{"formula": "pristine RuAl(110)", "case": "Cl atom (bonded to Si) of intact adsorbed SiMeCl3, θ = 1.00 nm⁻²", "xc": "r²SCAN+rVV10", "remark": "at best metastable, as a reacted form is lower", "bond length Cl-Si [Å]": 2.04, "height above the adsorbate-free surface's top heavy atom [Å]": 5.5}
{"formula": "isolated system of one neutral aluminum atom and one neutral potassium atom", "case": "lowest electronic state found, unrestricted calculation", "xc": "scalar-relativistic r²SCAN", "expectation value of S² (0.125 Å apart)": 0.00, "expectation value of S² (0.15 Å apart)": 2.00, "expectation value of S² (0.2 Å apart)": 0.00, "expectation value of S² (0.25 Å apart)": 0.00, "expectation value of S² (0.3 Å apart)": 0.00, "expectation value of S² (0.35 Å apart)": 0.00}
{"formula": "gas-phase dissociative electron attachment e⁻ + Ru(OMe)3 → Ru(OMe)2 + OCH3⁻", "xc": "ωB97M-V//ωB97X-D3(BJ)", "remark": "not checked against measurements", "thermochemical threshold energy at 0 K [eV]": 1.29}
{"formula": "clean In₀.₅Ga₀.₅As(110) with adsorbed O₃", "case": "adsorbed as the whole molecule, 0.69 per square nanometre", "xc": "r²SCAN+rVV10", "remark": "this method missed its lab check; the alloy is an ordered stand-in; at best metastable, as a reacted form is lower in r2SCAN+rVV10", "adsorption energy (negative if bound) [eV]": -2.41}
{"formula": "gaseous InMe(SiH3)", "case": "name: methyl(silyl)indium", "xc": "ωB97M-V without VV10//ωB97X-D3(BJ)", "dipole moment [D]": 0.93}
{"formula": "gas-phase EI fragmentation pathway GeH₃(CF₃) + e⁻ → [GeH₃]⁺ + CF₃ + 2e⁻", "xc": "ωB97M-V//ωB97X-D3(BJ)", "remark": "not checked against measurements", "thermochemical threshold energy at 0 K [eV]": 11.20}
{"formula": "isolated system of one neutral sodium atom and one neutral manganese atom", "case": "lowest electronic state found, head-on collision, vs. center-of-mass energy", "xc": "scalar-relativistic MP2", "remark": "not checked against measurements", "distance of closest approach (at 1 eV) [Å]": 2.292, "distance of closest approach (at 10 eV) [Å]": 1.449, "distance of closest approach (at 30 eV) [Å]": 1.151, "distance of closest approach (at 100 eV) [Å]": 0.862, "distance of closest approach (at 300 eV) [Å]": 0.612, "distance of closest approach (at 1000 eV) [Å]": 0.4135}
{"formula": "N occupying the oxygen site in amorphous 10:1:1 In-Ga-Zn oxide", "case": "O site with d(O–Zn) = 2.03 Å and d(O–In) = 2.13, 2.16, 2.37 Å in the defect-free cell", "xc": "r2SCAN", "remark": "a learned potential made the glass; not checked against measurements, and a related check on crystals missed; one site in one model; includes a lasting rearrangement of the glass", "transition level above valence band (+1/-1) [eV]": 0.68}
{"formula": "reaction chain-C6* → CCCCC* + C* on Al/Ir-terminated IrAl(110)", "case": "chain-C6: a chain of bare carbon atoms", "xc": "RPBE//rev-vdW-DF2", "remark": "not checked against measurements", "reaction energy (each species adsorbed separately) [eV]": 0.91}
{"formula": "amorphous indium gallium oxide with an atomic In:Ga ratio of 1:1", "case": "O atom (bonded to 3 In and 1 Ga; 3.41 Å from the defect) at an O vacancy (charge 0; the missing O was bonded to 3 In and 1 Ga; nearest metals Ga at 1.7 Å, In at 2.0 Å, In at 2.5 Å, In at 2.7 Å and In at 3.2 Å)", "xc": "r2SCAN", "remark": "such values missed their lab check; a learned potential made the glass; it may ionize in a larger cell", "quadrupole coupling C_Q of ¹⁷O [MHz]": 2.04, "field-gradient asymmetry η": 0.89}
{"formula": "bare Ru(0001)", "case": "ordered monolayer of the sulfonic acid C8H18O3S (R-SO3H → RSO3* + ½ H2, R = octyl), 4.54 molecules per nm², 2 per cell", "xc": "rev-vdW-DF2", "remark": "this kind of calculation missed its lab check", "monolayer thickness (from the uncoated surface's top atom to the molecules', not counting H) [Å]": 11.2}
{"formula": "Al", "sg": "Fm-3m", "case": "free-standing 1 nm diameter [110] nanowire, 14 atoms per repeat", "xc": "PBEsol on rescaled r²SCAN geometries", "remark": "not checked against measurements", "excess energy over the bulk crystal (0 K) [eV/atom]": 0.462, "excess energy per nominal surface area (0 K) [J/m²]": 1.15}